First-principles data

Calculations on the cathodic half-reaction converting [Co(C3H2O4)(H2O)4]⁺ to neutral [Co(C3H2O4)(H2O)4] in aqueous media (ligand, in any protonation state: malonate) with PBE0-D3(BJ)/SMD//B3LYP-D4 with no outer waters and a literature proton hydration energy (remark: the same calculation in ωB97M-V/SMD missed its lab check; the method's mean absolute error on like measurements is 0.38 V) yield a standard-state reduction potential referenced to SHE of 1.83 V.
With PBEsol on rescaled r²SCAN geometries, we obtain for the Al_Cu-C_i pair in copper (Fm-3m) (108-site supercell, 1.98 Å apart, sharing 4 host neighbours, C beside 5 Cu) (remark: not checked against measurements; may not be converged with the k-mesh) a binding energy Eb (positive values indicate an attractive interaction) of -0.066 eV.
With r2SCAN, we obtain for an O atom (bonded to 1 In, 1 Ga and 2 Zn; to 1 In, 1 Ga and 1 Zn without the defect; 3.96 Å from the defect) at interstitial H (charge -1; as H on metal; nearest metals Zn at 1.7 Å, Zn at 1.9 Å, In at 2.2 Å, Ga at 2.7 Å and Ga at 3.1 Å) in a-InGaZnO4 (cooling rate 3 K/ps) (remark: not checked against measurements; a learned potential made the glass; usually not the lowest form at this charge; includes a lasting rearrangement of the glass; without the cell's charged background, about 0.2 eV higher per unit of positive charge; with the core hole its sign may differ) an initial-state oxygen 1s core-electron binding energy minus its mean value in the film without defects of -0.01 eV and a ΔEB(O 1s, initial state) with respect to the same site in the defect-free cell of 0.28 eV.
With RPBE//rev-vdW-DF2, we obtain for the reaction Ru(C6H6)(chd)* → Ru(chd)* + C6H6* on Ru/Si-terminated CsCl-type RuSi(110) (chd: 1,3-cyclohexadiene) (remark: only an estimate, as no saddle converged; the reactant is unbound in this method, so this means little) an Ea from the adsorbed reactant of 2.72 eV.
With rev-vdW-DF2, we obtain for the reaction Nb(CH3)3Cl2(g) + 19/2 SiHCl3(g) → NbSi2(s) + 3 SiCl3CH3(g) + 9/2 SiCl4(g) + 3 H2(g) + 7/2 HCl(g) (remark: this method missed its lab check, putting depositions too far uphill) an electronic energy of reaction of -1.66 eV, a ΔG_rxn (200 °C, each gas at 1 bar) of -3.00 eV, a ΔG_rxn (300 °C, each gas at 1 bar) of -3.26 eV and a ΔG_rxn (400 °C, each gas at 1 bar) of -3.52 eV.
Calculations on the second intermediate in the aqueous cleavage of the Si-H bond of Si(GeH3)F2-H (a cluster model of SiGe) by F⁻ (3 further explicit waters, etchant at 1 mol/L, associative path; at this point: adduct) with ωB97M-V/SMD//B3LYP-D4 yield a Si-H WBO (bond to leaving group) of 0.86, an IAO atomic charge at the Si centre of 1.35 e, an IAO partial charge of the leaving hydrogen atom of -0.22 e and a Wiberg bond order (WBO) of the new silicon–oxygen bond of 0.43.
With HSE06-D3(BJ)//r²SCAN+rVV10, we obtain for the reaction Ti(Me2amd)2* + H(Me2amd)(g) → Ti(Me2amd)3* + H* (on O) (Me2amd = N,N'-dimethylacetamidinate) at a top Ti atom (originally bonded to 5 O) on bare anatase TiO2(101) (1.55 nm² cell) (remark: not checked against measurements; a state may be metastable) a reaction energy of ligand uptake of -0.13 eV.
With optB88-vdW//r²SCAN+rVV10, we obtain for the reaction O-H* + MoCl5 → O-MoCl4* + HCl at a full inhibitor layer of HCOOH (bound by HCOOH + OH* → CHO2* + H2O; 4.1 per nm²), less one molecule per cell, on amorphous SiO2 with 4.1×10¹⁴ OH/cm² (1.45 nm² cell) (remark: not checked against measurements; one patch of a glass that a learned potential made; the slab has a lower form) an apparent activation energy relative to the separated reactants of 0.69 eV, a ΔE‡ (from the adsorbed state) of 1.75 eV, a change in transition-state energy due to the inhibitor (inhibited − uninhibited, most favorable site on each) of 1.31 eV, an E(adsorbed products) − E(separated reactants) of -0.38 eV and an overall energy change of reaction from isolated reactants to isolated products of 0.09 eV.
Calculations on an O atom (bonded to 1 In, 1 Ga and 1 Zn at 1.85 to 2.13 Å) in amorphous In-Ga-Zn oxide (In:Ga:Zn = 2:2:1) (defect-free, quenched sample 1) with r²SCAN with semicore states (remark: such values missed their lab check; a learned potential made the glass) yield an oxygen-17 quadrupolar coupling C_Q of 4.97 MHz.
With PBEsol on HSE06 geometries, we obtain for a complex of Au at a substitutional site and Al at a substitutional site in silicon (charge +1, spin 1/2, about Cs symmetry, nucleus: Al with 3 Si at 2.42 to 2.44 Å and 1 Au at 2.56 Å, part of the defect, 3.98 Å from the atom with the most spin) (remark: the isotropic part lacks core polarization) a ²⁷Al isotropic hyperfine coupling constant of -4.93 MHz and a ²⁷Al dipolar hyperfine coupling b (A∥ = a_iso + 2b) of 1.88 MHz.
With r²SCAN+rVV10, we obtain for TiO2 with a rutile-type crystal structure ((100) film strained 50% of the way to the lattice of RhO2, space group Pnn2) (remark: not checked against measurements) a ΔE_strain relative to the unstrained structure of 19.7 meV per formula unit, a mean in-plane stress σ∥ (tension positive) of 3.6 GPa, an εin-plane imposed through the basal lattice constant (tensile strain positive) of -1.22 % and a film in-plane strain set through cell parameter c (positive in tension) of 2.28 %.
With r²SCAN ΔSCF on r²SCAN+rVV10 geometries, we obtain for a C atom (in C2H6Al; bonded to 3 H and Al) of reacted AlMe2Cl (split into C2H6Al (on Mo) and Cl (on Mo)) on bare Mo(110) (coverage 0.89 per nm²) (remark: its lab check passed, but had no case like this; other products may be lower) a C 1s binding energy (referenced to the Fermi level, calibrated to one measured line) of 283.26 eV.
With r2SCAN, we obtain for tantalum (Im-3m) (under a constant hydrostatic pressure of 8 GPa, in tension along [111], other stresses relaxed, stress and strain counted from the hydrostatic state) (remark: not checked against measurements; in r2SCAN an instability sets in before the peak) an ideal strength in tension (first peak of the true stress vs. strain curve) of 34.9 GPa and an ε_eng at peak tensile stress of 37.5 %.
With r2SCAN, we obtain for Cl migration by the interstitial mechanism in Ru2Al3 (I4/mmm) (at the highest saddle for diffusion within the (001) plane, Cl next to 5 Al and 1 Ru, host Ru displaced off the lattice sites) a lower Cl vibrational frequency ħω normal to the jump path in a rigid host lattice of 36 meV and a higher vibrational energy ħω of Cl perpendicular to the migration path (host atoms fixed) of 62 meV.
With ωB97M-V//ωB97X-D3(BJ), we obtain for the gas-phase dissociative ionization e⁻ + SiF2(NMe2) → SiF2 + NMe2⁺ + 2 e⁻ (remark: not checked against measurements; a ground state's spin is unsure; the ion is taken intact, though it has a lower isomer) a thermochemical threshold at 0 K of 10.68 eV.
Calculations on an Al atom (bonded to 6 O at 1.84 to 2.18 Å; 4.1 Å into the amorphous Al2O3 from the electrode's outer plane) in a stack of metal-insulator-metal stack (amorphous Al2O3, TiN(001) electrodes) with PBEsol ΔSCF on r²SCAN geometries (remark: atoms' shifts narrowly missed their lab check; one small model of the interface; the stack has a lower, rebuilt form; the shift's zero is unsure by a few tenths of an eV; the frozen core made Al's shifts 12% off in test molecules) yield a core-level shift (CLS) of Al 2p from its mean binding energy in amorphous Al2O3 between 3 and 5.5 Å from the metal of 0.37 eV, an Al 2p core-level shift in the initial-state approximation with respect to the mean line in the amorphous Al2O3 between 3 and 5.5 Å from the metal of 0.41 eV and a final-state part of the Al 2p CLS (vs. a-Al2O3 mean, 3–5.5 Å from the metal) of -0.04 eV.
With LAK, we obtain for B2LuRu (Pnma) (r2SCAN structure, axes b < a < c) an areal ballistic conductance for transport normal to the (111) plane of 0.341 ×10¹⁵ S/m².
Calculations on the reaction Si-O + H2O → Si-OH + H-O of one molecule with one Si-O bond in vitreous Na2Si2O5 (at one 1.57 Å bond picked for a low transition state, with the attacked Si bonded to 4 O, and the leaving O to 1 Si and 3 Na at angles of 119°, 119° and 120° to the bond, at the transition state) with r²SCAN+rVV10 (remark: a learned potential made the glass; other bonds change too; the attacked bond doesn't fully break) yield a net Bader charge of the silicon atom under attack of 3.25 e, a Bader charge on the leaving O atom of -1.52 e, a net Bader charge on the reacting molecule's O of -1.37 e and a transferred-H Bader charge of 0.65 e.
With rev-vdW-DF2, we obtain for the dissociation step H2(a) → 2 H(a) over Rh(111) with a Cp ligand density of 2.5 nm⁻² (1.57 nm² cell) (remark: this method missed its lab check on clean surfaces' barriers; an adsorbed state may be short-lived; the top lies below the separated reactants or products) an Ea from the adsorbed reactant of -0.02 eV.
With r²SCAN on r²SCAN+rVV10 geometries, we obtain for a C atom (in C4MoO4; bonded to O and Mo; one of 3 alike) of reacted Mo(CO)6 (split into C4MoO4 (on Ir) and 2 × CO (on Ir)) on Ir(111) (clean surface) (coverage 0.98 per nm²) (remark: other products may be lower) a ground-state Bader charge of C of 0.89 e, a final-state Bader charge of C, including the core-hole charge of 0.27 e, an adsorbate's uptake of Bader electrons in response to core ionisation (overstates the charge transfer) of 0.91 and a range of initial-state C 1s core-level shifts among like atoms (max − min) of 0.31 eV.
Calculations on interstitial H next to interstitial H in wurtzite ZnO (P63mc) (charge 0, atom: O with 4 Zn at 1.96 to 2.01 Å, 2.2 Å from the defect) with HSE06 ΔSCF on r²SCAN geometries (remark: such values missed their lab check) yield an O 1s core-level shift relative to the perfect crystal of -0.16 eV.
With HSE06-D3//r²SCAN+rVV10, we obtain for HNMe2 adsorbed on hydroxylated monoclinic HfO2(-111), with 2.3 terminal OH and 2.3 bridging OH per nm² (coverage 0.76 per nm², intact) (remark: not checked against measurements) an adsorption energy E_ads (negative = exothermic) of -1.54 eV.
With HSE06 on r²SCAN+rVV10 geometries, we obtain for Y-doped layered hexagonal Al0.67Sc0.33N (16.7% of cation sites, layers held flat) (stress-free, one quasi-random Al24Sc16Y8N48 cell) (remark: not checked against measurements) an energy relative to the wurtzite phase of 85.5 meV per formula unit.
Calculations on an O vacancy near the SiO2/Si0.75Ge0.25(001) interface, Si0.75Ge0.25 coherently strained to Si (2.1 Å into the amorphous SiO2 from interface 2, at a site bonded to 2 Si) with HSE06 (remark: one site in one model; one charge is only metastable; this method missed its lab check) yield a defect level (+2/0) above EV of a-SiO2 of 2.79 eV, an EC − Et (+2/0, a-SiO2) of 4.69 eV, a (+1/0) charge transition level above the VBM of Si0.75Ge0.25 of -2.28 eV, a distance below the Si0.75Ge0.25 CBM of the Fermi level at which charge states +1 and 0 have equal formation energy of 3.19 eV, a defect level (+1/0) above EV of a-SiO2 of 1.98 eV and an EC − Et (+1/0, a-SiO2) of 5.49 eV.
Calculations on Ru on Si's site in 3C-SiC (F-43m) with HSE06 (remark: a charge may not be stable) yield a highest stable charge state of 2 e.
With LAK + defect scattering theory, we obtain for Ir on Ag's site in Ag (Fm-3m) (remark: spin-orbit coupling would change it) a Δρ0/c in the dilute limit of 3.86 μΩ cm per at.%.
With LAK on r²SCAN geometries, we obtain for an O atom (bonded to 3 Ga; 3.56 Å from the defect) at interstitial H (charge -1; as H on metal; nearest metals Ga at 1.6 Å, Zn at 2.1 Å, Ga at 2.7 Å, Ga at 3.1 Å and Ga at 3.2 Å) in amorphous 1:2:1 indium-gallium-zinc oxide (remark: such values missed their lab check; a learned potential made the glass; usually not the lowest form at this charge; includes a lasting rearrangement of the glass) an oxygen-17 quadrupolar coupling C_Q of 5.04 MHz.
Calculations on the reaction P-O + HF → P-F + H-O of one molecule with one P-O bond in Si32P4O74 model of phosphosilicate glass with one phosphorus atom per eight silicon atoms (at the bond with the lowest transition state found) with PBE0-D3(BJ) on r²SCAN+rVV10 geometries (remark: barely checked against measurements; the glass is a bond-switching model; probably about 0.2 eV too low, to judge by coupled cluster on molecules; a higher saddle may lie on the way; the molecule is no longer intact at the start; the H passes by way of another atom) yield an Ea (from the molecule's lowest state next to the bond) of 0.77 eV.
With scalar-relativistic CCSD(T), we obtain for the isolated neutral C–Ca diatomic system (lowest electronic state found, classical scattering by the repulsive part of the potential, by centre-of-mass energy) (remark: not checked against measurements) a cross section for momentum transfer at an energy of 100 eV of 1.98 Å², a cross section for momentum transfer at an energy of 300 eV of 1.12 Å², a cross section for momentum transfer at an energy of 1000 eV of 0.462 Å² and a cross section for momentum transfer at an energy of 3000 eV of 0.180 Å².
With PBE0-D3(BJ)//ωB97X-D3(BJ), we obtain for the gas-phase ion-pair formation e⁻ + HF → F⁻ + H⁺ + e⁻ (remark: not checked against measurements) a thermochemical threshold at 0 K of 16.04 eV.
With ωB97M(2)//PBE0-D3(BJ), we obtain for the gas-phase reaction Zn(SiMe3)2 → Zn(SiMe3) + SiMe3 a BDE at 298 K of 267.6 kJ/mol.
With HSE06 on r²SCAN+rVV10 geometries, we obtain for layered hexagonal (held flat) Al0.75Sc0.25N with Zn on 8.33% of the cation sites and Si on 8.33% of the cation sites (stress-free, one quasi-random Al28Sc12Si4Zn4N48 cell) (remark: not checked against measurements) a valence-band maximum relative to that of the wurtzite phase, aligned at the anions of 0.69 eV and an E_CBM − E_CBM(wurtzite), aligned at the anions of -0.10 eV.